Simulation summary

With LAK on r2SCAN geometries, we obtain for an O atom (bonded to 2 In, 1 Ga and 1 Zn; 2.59 Å from the defect) at an O vacancy holding one H (charge +1; as H on metal; the missing O was bonded to 2 In and 2 Zn; nearest metals Zn at 1.8 Å, Zn at 1.8 Å, In at 2.6 Å, In at 2.7 Å and Ga at 2.8 Å) in amorphous InGaZnO4 (cooled at 270 K/ps) (remark: such values missed their lab check; a learned potential made the glass) a quadrupole coupling C_Q of ¹⁷O of 2.84 MHz.